Computed values

SiO2 on Si0.75Ge0.25(110) strained to Si, Si dangling bond (backed by three Si, a centre of the Pb family) near the interface, 0.9 Å into the Si0.75Ge0.25 from interface 1, total charge 0, reaction: Si• + NH3 → Si-NH2 + H by LC-ωPBE (remark: one path at one site in one model; the bonds that change differ from those named; the released atom ends up bonded, not free; not checked against measurements) -> energy of the transition state relative to the neutral dangling bond alone and NH3 in the gas 1.20 eV